crystal & case & method & remark & shortest bond length from Pt to the ligand's carbonyl O [Å] & longest bond length from Pt to the ligand's carbonyl O [Å] & bond distance between platinum and the hydroxyl oxygen [angstrom] & Pt–OH₂ distance [angstrom] \\
\hline
aqueous [Pt(C5H7O2)(OH)(H2O)] & square planar, singlet, ligand bound by 2 carbonyl O; ligand, in any protonation state: acetylacetonate & B3LYP-D4/C-PCM with no outer waters & a structure keeps a stray imaginary mode & 1.980 & 2.021 & 2.005 & 2.087 \\